First-principles data

When GaVGe$_2$ (R3m) is calculated with PBE+D3(BJ), the V/N is 16 Å^3/atom.